PbInSr₂P (#11)
functional: r2SCAN+rVV10
average Sr Bader charge: 1.42 e
average In Bader charge: 0.01 e
average Pb Bader charge: -1.17 e
average P Bader charge: -1.67 e

Pb4SiO4Br4 (P21/c)
functional: DFT-r2SCAN
average Pb Bader charge: 1.35 e
average Si Bader charge: 3.29 e
average O Bader charge: -1.52 e
average Br Bader charge: -0.66 e

CdPt₂Ca₂ (#71)
functional: DFT-r2SCAN
average Ca Bader charge: 1.39 e
average Pt Bader charge: -1.38 e
average Cd Bader charge: -0.01 e

AgBiIn4Se8 (R3m)
functional: r2SCAN+rVV10
average Ag Bader charge: 0.36 e
average Bi Bader charge: 1.18 e
average In Bader charge: 1.23 e
average Se Bader charge: -0.81 e

Mg2In9Bi (P4/mmm)
functional: DFT-r2SCAN
average Mg Bader charge: 1.42 e
average In Bader charge: -0.29 e
average Bi Bader charge: -0.21 e

Mg3(PO4)2 (P-1)
functional: DFT-r2SCAN
average Mg Bader charge: 1.78 e
average P Bader charge: 3.89 e
average O Bader charge: -1.64 e

CuAgPO₄ (#61)
functional: r2SCAN+U
average Ag Bader charge: 0.72 e
average Cu Bader charge: 1.31 e
average P Bader charge: 3.86 e
average O Bader charge: -1.47 e

Pd₆Mg₂H (#225)
functional: DFT-r2SCAN
average Mg Bader charge: 1.62 e
average Pd Bader charge: -0.53 e
average H Bader charge: -0.08 e

Zr₆C₂N (#136)
functional: DFT-r2SCAN
average Zr Bader charge: 1.14 e
average C Bader charge: -2.41 e
average N Bader charge: -2.03 e

CrSr₂O₄ (#14)
functional: r2SCAN+U
average Sr Bader charge: 1.62 e
average Cr Bader charge: 1.91 e
average O Bader charge: -1.29 e

GaZn₃O₄ (#121)
functional: DFT-r2SCAN
average Zn Bader charge: 1.17 e
average Ga Bader charge: 1.77 e
average O Bader charge: -1.32 e

Ga₂CdCl₄ (#55)
functional: r2SCAN+rVV10
average Cd Bader charge: 1.22 e
average Ga Bader charge: 0.74 e
average Cl Bader charge: -0.67 e

CuAgIn (Ima2)
functional: DFT-r2SCAN
average Cu Bader charge: -0.14 e
average Ag Bader charge: -0.18 e
average In Bader charge: 0.33 e

IrCoY₂Si₄ (#38)
functional: DFT-r2SCAN
average Y Bader charge: 1.73 e
average Co Bader charge: -1.06 e
average Ir Bader charge: -2.49 e
average Si Bader charge: 0.02 e

ZrRu2 (Fd-3m)
functional: DFT-r2SCAN
average Zr Bader charge: 1.59 e
average Ru Bader charge: -0.80 e

ZnCuY₃ (#63)
functional: DFT-r2SCAN
average Y Bader charge: 1.15 e
average Cu Bader charge: -1.67 e
average Zn Bader charge: -1.69 e